Calculated properties

- 4H-silicon carbide [P6₃mc], Si-Cl pair (Si_C–Cl_C), 4H polytype, charge +3, C1 symmetry: PBEsol at r2SCAN's lattice ⟨d(Si–Si)⟩ over 4 Si neighbors of the defect Si 2.150 Å
- diamond cubic silicon [Fd3̄m], Si-Sn pair (Siᵢ–Sn_Si), charge +2, C2v symmetry: RPBE at r2SCAN's lattice average distance between the defect Si atom and 4 neighboring Si atoms (64-site supercell, single k-point) 2.479 Å